First-principles data

We ran rev-vdW-DF2//r2SCAN+rVV10 on the etch step (*O)Si(CH3)3 + HF(g) + H2O(g) → (*O)SiF(CH3)2 + CH4(g) + H2O(g) (HF replacing CH3, with H2O as the proton's relay) on α-cristobalite SiO2(101) with mixed OSiMe3/OH termination (2.4 and 2.4 nm⁻², respectively) (A = 1.63 nm² per surface cell) (remark: r2SCAN+rVV10 missed its lab check on barriers; a higher saddle may lie on the way) and found that its barrier height measured from the adsorbed state is 2.45 eV, its TS energy relative to separated reactants is 1.07 eV and its reverse barrier from the adsorbed products is 3.32 eV.

We ran r2SCAN+rVV10 on the etch step (*Ge)(*GeH)Ge(OH)2 + H2O(g) + H2O(g) → (*GeH)Ge(OH)3 + *GeH + H2O(g) (H2O breaking the Ge-Ge back bond, with a second H2O as the proton's relay; once the site has reacted with 1 H2O) on slab of Ge(110) whose top-layer atoms are each capped with one H (1.36 nm² slab model) (remark: this method missed its lab check on barriers) and found that its barrier height ΔE‡ above the adsorbed pre-reaction complex is 1.05 eV, its barrier height relative to the separated reactants is 0.00 eV and its reverse barrier from the adsorbed products is 0.69 eV.